DFT results

TaNbMoRh (F-43m) by PBEsol+SOC → density of electronic states g(E) within roughly 0.2 eV on either side of the Fermi level 1.002 states/eV per atom